Computed values

Crystal	Symmetry	System	Method	Minimum optical phonon frequency ω_min at the Γ point (imaginary modes negative) [1/cm]
NiPtF6	R-3	+0.75% biaxial strain in the (10-10) plane	r2SCAN meta-GGA	153.3
MgAgCu2	I-4m2, tetragonal	-	EAM (force field)	103.9